DFT results

According to PBEsol ΔSCF on HSE06 geometries, a Ge atom (bonded to 4 Si at 2.39 to 2.40 Å; 3.8 Å from the defect's centre; 0.7 Å into the Si0.5Ge0.5 from the interface) at a Si vacancy (charge -1; spin moment 1 μB; 3.5 Å into the Si0.5Ge0.5 from the interface) in a stack of heteroepitaxial Si0.5Ge0.5 on Si(001) constrained to the substrate's in-plane lattice constant (remark: atoms' shifts narrowly missed their lab check; one small model of the interface) has an initial-state part of the defect-induced Ge 2p BE shift (same atom, with vs. without the defect) of -0.31 eV and a core-hole screening contribution to the Ge 2p shift with respect to the same atom in the absence of the defect of -0.05 eV.